Computed values

Crystal  System  Functional  Rhodium–fluorine distance for the bond that the reaction cleaves [Å]  Rhodium-fluorine bond order from Mayer analysis for the bond that the reaction breaks  Indium–carbon distance for the bond that the reaction cleaves [Å]  Indium-carbon bond order from Mayer analysis for the bond that the reaction breaks  Distance between the Rh and C atoms that become bonded in the reaction [Å]  Mayer bond index of the Rh-C bond that the reaction creates
post-reactive complex for RhF₆ + In(CH₃)₃ → Rh(CH₃)F₅ + In(CH₃)₂F (ligand exchange, gas phase)  quartet electronic state  ωB97X-D3(BJ)  4.25  0.00  4.95  0.00  2.02  0.96